Simulation summary

tetragonal ZrOS [P4/nmm, no. 129], (001) plane strained biaxially by +2%, remaining dimensions unchanged | SevenNet-l3i5 (machine-learned potential) | elastic strain energy: 13.28 meV atom⁻¹ | mean in-plane stress σ∥ (positive = tensile): 7.256 GPa
VGe2Sb [R3m], +1.2% biaxial strain in the (0001) plane | PBEsol | V/N: 19.5 Å^3/atom
Ga3N2As [P63mc, no. 186] | PBEsol | V/N: 14.6 Å^3/atom
KLaCr2O6 [P4/mmm] | PBE | V/N: 11.4 Å^3/atom